First-principles data

compound; case; functional; remark; ⁶⁹Ga isotropic hyperfine coupling constant [MHz]; gallium-69 principal hyperfine value of least magnitude [MHz]; intermediate-magnitude principal value of the ⁶⁹Ga hyperfine tensor [MHz]; largest-magnitude principal value of the ⁶⁹Ga hyperfine tensor [MHz]
amorphous form of Ga2O3; "Ga atom (neighbours O at 1.88, 1.91 and 1.97 Å; nearest metal Ga at 2.81 Å; 1.73 Å from the defect) with the most spin in its sphere at an O vacancy (charge +1; the missing O was bonded to 3 Ga; nearest metals Ga at 1.7 Å, Ga at 2.3 Å, Ga at 3.1 Å, Ga at 3.3 Å and Ga at 3.6 Å)"; LAK on r2SCAN geometries; "not checked against measurements; a learned potential made the glass; the isotropic part lacks core polarization; this form is never the stable one in HSE06"; 4256; 4168; 4169; 4431
amorphous gallium zinc oxide with an atomic Ga:Zn ratio of 5:1; "Ga atom (neighbours O at 1.82, 1.84, 1.86 and 1.97 Å; nearest metal Ga at 3.08 Å; 4.47 Å from the defect) at an O vacancy holding one H (charge 0; as H on metal; the missing O was bonded to 3 Ga; nearest metals Ga at 1.8 Å, Ga at 2.0 Å, Ga at 2.1 Å, Ga at 3.2 Å and Ga at 3.4 Å)"; DFT-r2SCAN; "not checked against measurements; a learned potential made the glass; it may ionize in a larger cell; this method's Ga and In couplings were 30 to 70% too small in two measured radicals; the isotropic part lacks core polarization; this form is never the stable one in HSE06"; 228; 225; 226; 234
amorphous InGaZnO4 of low density (5.24 g/cm³); "Ga atom (neighbours O at 1.81, 1.84 and 1.92 Å; nearest metal In at 2.99 Å; 1.82 Å from the defect) with the most spin in its sphere at an O vacancy (charge +1; the missing O was bonded to 2 Ga and 1 Zn; nearest metals Ga at 1.8 Å, Ga at 1.8 Å, Zn at 2.2 Å, Ga at 3.2 Å and In at 3.4 Å)"; HSE06 on r2SCAN geometries; "not checked against measurements; a learned potential made the glass; this method's Ga and In couplings were 30 to 70% too small in two measured radicals; the isotropic part lacks core polarization; this form is never the stable one in HSE06"; 1242; 1185; 1190; 1352